Formula & Space group & System & Functional & CBM depth below vacuum [eV] \\
\hline
pyrite-type SiN$_2$(001) surface & - & film thickness 11.1 Å & PBEsol & 2.58 \\
M-type GdTaO$_4$(110) surface & C2/c, No. 15 & film thickness 4.8 Å & HSE06 & 1.16 \\
Na$_4$OI$_2$(100) surface & I4/mmm, No. 139 & film thickness 9.3 Å & HSE06 & 1.95 \\
HfPt$_4$S$_4$Se$_6$ & C2/m, No. 12 & isolated sheet, 2L & HSE06+D3(BJ) & 4.57 \\
KTe(11$\bar{2}$0) surface & P6$_3$/mmc, No. 194 & film thickness 13.9 Å & HSE06 & 2.80 \\
AgZnInTe$_3$(010) surface & Cm, No. 8 & film thickness 8.9 Å & r²SCAN & 3.76 \\
TiCl$_2$ & R3m, No. 160 & isolated sheet, 2L & HSE06+D3(BJ) & 3.16 \\
Ba2NiF6 & - & (0001) film, about 9 Å thick (on the ordered crystal's own axes), with Ca for the outermost Ba & HISS & 1.09 \\